Compound; Symmetry; System; Theory; Atomic volume [Å³/atom]
KLaZr₂O₆; #38; -; SevenNet-0 (machine-learned potential); 14.8
InAlNSb; #156; -; LDA; 20.8
CdSnS₂; #160; -1.5% [11̄00] uniaxial strain; r2SCAN+rVV10; 27.0
TaSn₄S₉Se; #156; -; LDA; 21.1